Task: estimate the PBEsol result for the (100) surface of SrAg2SbAs (P4/nmm) (9.2 Å film).
Answer: density of states within about 0.2 eV of the Fermi level 0.512 states/eV per atom

Task: estimate the r2SCAN result for Mg2ZnSi (Amm2).
Answer: density of states within about 0.2 eV of the Fermi level 0.259 states/eV per atom and mean Fermi velocity 9.159 10⁵ m/s

Task: estimate the r2SCAN result for the (1 1 0) surface plane of Ca3Pd2Ag (P4/mmm) (7.5 Å slab) (remark: doubtful).
Answer: density of states within about 0.2 eV of the Fermi level 0.335 states/eV per atom

Q: What does rev-vdW-DF2+SOC give for a (001) slab of VCuAl (thickness ~8 Å, Ag replacing the outermost Cu atoms)?
A: The density of states within about 0.2 eV of the Fermi level is 0.683 states/eV per atom.

Q: What does HSE06 give for the (10-11) surface of Ir4Ni (R-3m) (9.3 Å film)?
A: The density of states within about 0.2 eV of the Fermi level is 0.868 states/eV per atom.

Task: estimate the HSE06 result for the (1 0 0) surface plane of LaRhNiSnAs (P4/nmm) (8.6 Å slab).
Answer: density of states within about 0.2 eV of the Fermi level 0.518 states/eV per atom

Task: estimate the HSE12s result for the (11-20) surface plane of NbInS2 (P-6m2) (6.6 Å slab).
Answer: density of states within about 0.2 eV of the Fermi level 0.280 states/eV per atom

Q: What does PBEsol give for the (1 1 0) surface plane of Ca4Al2N (I4_1/amd) (6.8 Å slab)?
A: The density of states within about 0.2 eV of the Fermi level is 0.661 states/eV per atom.

Task: estimate the HSE06 result for Pd8Al (I4/mmm).
Answer: density of states within about 0.2 eV of the Fermi level 0.783 states/eV per atom

Task: estimate the PBEsol result for the (10-10) surface plane of La3Pd2NiSn3 (P-62m) (6.6 Å slab).
Answer: density of states within about 0.2 eV of the Fermi level 0.842 states/eV per atom

Q: What does r²SCAN+SOC give for the (0 1 0) surface plane of CaRhBi (Pnma) (9.3 Å slab)?
A: The density of states within about 0.2 eV of the Fermi level is 0.699 states/eV per atom.

Task: estimate the HSE06 result for the (110) surface of WPd5Cu4 (P4/mmm) (3.9 Å film).
Answer: density of states within about 0.2 eV of the Fermi level 0.418 states/eV per atom

Q: What does PBEsol give for the (11-20) surface plane of Ti4NiGaN2 (P-6m2) (7.4 Å slab)?
A: The density of states within about 0.2 eV of the Fermi level is 0.700 states/eV per atom.

Q: What does BEEF-vdW give for the (10-10) surface plane of CaAs (P-62m) (4.5 Å slab)?
A: The density of states within about 0.2 eV of the Fermi level is 0.310 states/eV per atom.

Q: What does r²SCAN+SOC give for the (0 1 0) surface plane of Ru3GaAl2 (Cmmm) (12.6 Å slab)?
A: The density of states within about 0.2 eV of the Fermi level is 0.918 states/eV per atom.

Task: estimate the PBEsol result for the (11-20) surface plane of TiNbAlN (P-6m2) (6.0 Å slab).
Answer: density of states within about 0.2 eV of the Fermi level 0.641 states/eV per atom